{"compound": "bare Ta(110)", "system": "surface Ta atom (bonded to 10 Ta, and to 2 C and Mo of the adsorbate; 0.1 Å above the adsorbate-free surface's top heavy atom) beside the adsorbed product of the step Mo(CO)6 → Mo(CO)5* + CO*, coverage 0.81 per nm²", "method": "r²SCAN+rVV10", "remark": "the product may have lower forms", "shortest bond length Ta-Ta [Å]": 2.83, "longest bond length Ta-Ta [Å]": 3.64, "shortest bond length Ta-C (to the adsorbate) [Å]": 2.09, "longest bond length Ta-C (to the adsorbate) [Å]": 2.45, "bond length Ta-Mo (to the adsorbate) [Å]": 2.83}